Calculated properties

monoclinic PtCo2(1 0 0) surface in #12, 3.9 Å slab; HSE06; workfunction: 4.4 eV
rhombohedral In2Ti2N(10-11) surface in #166, 10.8 Å slab; r2SCAN; workfunction: 3.5 eV
orthorhombic MoZr2Ge6(0 0 1) surface in #21, 6.9 Å slab; r²SCAN+SOC; workfunction: 3.6 eV
La2Zn2In in P4/mbm, (100) surface, 10.8 Å film; r²SCAN+SOC; workfunction: 2.8 eV
orthorhombic Ga3PtSc2YGe2(0 1 0) surface in #38, 11.9 Å slab; PBEsol; workfunction: 3.6 eV
monoclinic Sc6GeS5(0 1 0) surface in #12, 5.5 Å slab; r²SCAN+SOC; workfunction: 2.7 eV
tetragonal Mo4Ta5(1 0 0) surface in #139, 19.3 Å slab; MS0; workfunction: 4.0 eV
hexagonal dizirconium silicide (Zr2Si) in #189, (10-10) slab, 12.7 Å slab; AM05; workfunction: 3.0 eV
TeSe2, neutral tellurium monovacancy (VTe) in a sheet, simulation box of 36 atoms; r2SCAN; workfunction: 5.8 eV
tetragonal TaZrSi(0 0 1) surface in #139, 7.3 Å slab; r²SCAN+SOC (remark: doubtful: the k-mesh, or the interpolation on it, may be too coarse); workfunction: 3.0 eV
tetragonal Ga2AgRhLa(1 0 0) surface in #129, 4.3 Å slab; HSE06; workfunction: 3.7 eV
monoclinic CuNi3(0 1 0) surface in #12, 7.4 Å slab; vdW-DF2; workfunction: 4.9 eV